{"formula": "NbSe2", "case": "V_Nb[0] in a sheet, 36-atom cell", "xc": "DFT-PBE", "out-of-plane distance between the outermost atoms [Å]": 3.343, "average nearest-neighbor outward relaxation at the defect site [Å]": -0.034, "largest displacement magnitude among host-lattice atoms [Å]": 0.099}
{"formula": "WTe2", "case": "Bi_W in a sheet, under -0.75% of biaxial strain in its plane, 14.3% Bi", "xc": "DFT-PBE", "out-of-plane distance between the outermost atoms [Å]": 4.040, "mean dopant-site bond length (CN = 6) [Å]": 2.967, "per-atom area change ΔA/A0 [%]": 0.000}